Compound & Space group & Theory & Result \\
\hline
trigonal AlSiO3 & P-31m, #162 & r2SCAN & mean electron effective mass 3.10 electron masses \\
tetragonal NpCo2Ge2 & I4/mmm, #139 & r2SCAN & largest spin moment within a sphere 3.63 μB \\
trigonal TlPd2Se3 & P-3m1, #164 & r2SCAN shifted to the HSE06 gap & refractive index at long wavelengths 4.59; electronic permittivity 21.1; refractive index at 589 nm 3.92; birefringence at long wavelengths 0.024; birefringence at 589 nm 0.826; onset of direct absorption at 1 per μm 0.67 eV \\
orthorhombic PbVOF5 & Pbcm, #57 & r2SCAN & formation energy -2.80 eV per atom \\